PET-OMAD-S (machine-learned potential) run on In2AlN3 (#156) finished: volume per atom = 13.8 Å^3/atom
r2SCAN run on Ti2W3 (#166) finished: lattice parameter along the a axis = 4.487 Å, unit cell dimension c = 13.72 Å, crystal density = 13.48 g/cm³, average nearest-neighbor distance ⟨dNN⟩ = 2.702 Å
LDA run on Sr2YScPt4Zn2 (C222) finished: volume per atom = 20.9 Å^3/atom
HSE06 run on LiVF6 (#12), under uniaxial strain of +1.2% in the [001] direction finished: theoretical Eg^dir = 4.952 eV
SevenNet-l3i5 (machine-learned potential) run on LiRuF6 (R-3) (remark: without LO-TO splitting) finished: top zone-centre optical mode = 633 cm^-1
r2SCAN run on PbZrF6 (#225) finished: volume per atom = 22.3 Å^3/atom
HSE06 run on B4N2PAs (#160), under uniaxial strain of -1% in the [0001] direction finished: theoretical energy gap = 0.75 eV
DD-r²SCANH run on Hf3Zr2SSe9 (#156) finished: theoretical energy gap = 1.13 eV
HSE06 run on Mg2SiO4 (#122) finished: theoretical energy gap = 6.39 eV [lab value: Mg2SiO4 (forsterite, Pnma): band gap = 8.4 eV (single crystal)]
rSCAN run on BaCuP (#187) finished: formation energy per atom = -0.87 eV atom⁻¹
PET-OMat-S (machine-learned potential) run on LaLiZn2Al (#44) finished: formation energy per atom = -0.25 eV atom⁻¹
HSE06 run on Ba4BiSb3O10 (#1) finished: polycrystalline longitudinal sound velocity = 3.292 km s⁻¹, aggregate shear-wave velocity VS = 1.834 km s⁻¹, Debye temperature ΘD from the average sound velocity = 229.4 K
PBEsol run on TiO (P-6m2) finished: electronic DOS in a window of about ±0.4 eV centered on the Fermi energy = 0.098 states/eV per atom
r²SCAN+D4 run on Na2SiSeO6 (#146), (11-20) biaxial strain, ε = +2.25% finished: static dielectric constant ε0 = 7.9
PBEsol run on CdYAuGa (#216) (remark: without LO-TO splitting) finished: top zone-centre optical mode = 169 cm^-1
PBEsol run on PdV2O6 (#12) finished: static dielectric constant ε0 = 9.6